Calculations on a vacancy on the Ca sublattice (V_Ca) in K2NiF4-type Ca2SiO4 (I4/mmm) (in the growth that favours it most) with r²SCAN with HSE06 band edges yield a defect formation energy at mid-gap of -0.21 eV.

Calculations on a S–S defect pair (S_O–S_O) in monoclinic HfO2 with hybrid DFT (HSE06) (remark: the host may rearrange around S_O–S_O(+8); S_O–S_O(+8) may not be converged; a level of S_O–S_O may be missing) yield a total magnetisation (charge state +8) of 0 μ_B.

Calculations on a (010)-oriented Ca2BiPtO6 surface (P21/c) (O-terminated, with O and CaO beneath) with DFT (r2SCAN) yield a perpendicular relaxation of the outermost oxygen atoms away from the slab's central plane of -0.25 Å.

With DFT (r2SCAN), we obtain for a (11-20)-oriented La2Zn17 surface (R-3m) (La2Zn5-terminated, with 2 Zn beneath and, on the other side, terminated by 2 Zn, with Zn beneath) a surface energy averaged over both terminations of 1.18 J/m2 and an isotropic part of the mean tensile surface stress of 1.1 N/m.

Calculations on a neutral vacancy on the B sublattice (V_B) in YRh3B2 (P6/mmm) (B-rich) with DFT (r2SCAN) yield an E_form of 0.8 eV.

Calculations on Li at the Ca position (Li_Ca) in cubic Ca2Ge with r²SCAN with HSE06 band edges yield an E_ZPL (electron capture, initial charge 0) of 0.67 eV, an E_rel (e⁻ capture at q = 0) of 0.06 eV, a PL peak position for radiative electron capture by the 0 charge state of 0.61 eV and a luminescence band width at 300 K for capture of an electron by the defect with charge 0 of 0.14 eV.

With DFT (r2SCAN), we obtain for a (101)-oriented tetragonal AgGaS2 surface (S-terminated, with Ga beneath, from the bulk band edges) a VBM depth below vacuum of 6.1 eV.

With DFT (r2SCAN), we obtain for the Pd_S–S_Pd double antisite in Pd3S (Cmcm) (charge: 0) (remark: ends as another defect, in which an exchanged atom lies far from the site that it was given) a formation energy of a close antisite pair of 2.15 eV.